Computed values

* MgSc₂C₂ [P-3m1]: rSCAN atomic volume 13.3 Å³ per atom
* ordered RuGe₀.₅Si₀.₅ [P4/mmm]: DFT (PBE) (remark: doubtful) average v_F 7.765 10⁵ m/s